Computed values

| Crystal | Case | Method | Remark | Smallest bonded Co–Si distance [Å] | Maximum bond distance r_max(Co–Si) [Å] | Surface–adsorbate Co–Ta bond length [Å] |
|---|---|---|---|---|---|---|
| CoSi2(111) without adsorbates, its outer trilayer consisting of one Co plane between two Si planes | surface Co atom (bonded to 7 Si, and to Ta of the adsorbate; 0.2 Å below the adsorbate-free surface's top heavy atom) beside reacted Ta(NMe2)5 (split into C8H24N4Ta (on Co and Si) and C2H6N (on Si)), coverage = 0.91/nm2 | r²SCAN+rVV10 | other products may be lower | 2.24 | 2.60 | 2.77 |